| Compound | System | Theory | Remark | Result |
|---|---|---|---|---|
| isolated In⁰–Pb⁰ atom pair | lowest electronic state found, relative to the separate atoms | scalar-relativistic LDA | not checked against measurements | interaction energy (0.4 Å apart) 8727.9 eV; interaction energy (0.45 Å apart) 6112.5 eV; interaction energy (0.5 Å apart) 4433.2 eV; interaction energy (0.6 Å apart) 2497.3 eV; interaction energy (0.7 Å apart) 1447.8 eV; interaction energy (0.8 Å apart) 865.5 eV |
| isolated N⁰–Tl⁰ atom pair | lowest electronic state found, relative to the separate atoms | scalar-relativistic LDA | not checked against measurements | interaction energy (0.5 Å apart) 896.8 eV; interaction energy (0.6 Å apart) 497.4 eV; interaction energy (0.7 Å apart) 284.9 eV |
| isolated N⁰–Mg⁰ atom pair | lowest electronic state found, relative to the separate atoms | scalar-relativistic MP2 | not checked against measurements | interaction energy (0.7 Å apart) 81.97 eV; interaction energy (0.8 Å apart) 52.71 eV; interaction energy (0.9 Å apart) 35.50 eV; interaction energy (1 Å apart) 24.36 eV; interaction energy (1.1 Å apart) 16.65 eV; interaction energy (1.2 Å apart) 11.25 eV |
| isolated Ti⁰–Pb⁰ atom pair | lowest electronic state found, relative to the separate atoms | scalar-relativistic PBE0 | not checked against measurements; lacks spin-orbit coupling, which matters here | interaction energy (1.6 Å apart) 17.21 eV; interaction energy (1.8 Å apart) 7.135 eV; interaction energy (2 Å apart) 2.411 eV; interaction energy (2.2 Å apart) 0.077 eV; interaction energy (2.4 Å apart) -1.217 eV |